DFT results

We ran DFT-PBEsol on Zn₄Na₄AsPSb₂ (No. 107) and found that its E_mix (ref. Na₂Zn₂AsSb and Na₂Zn₂PSb, both P4mm) is -0.145 meV per atom.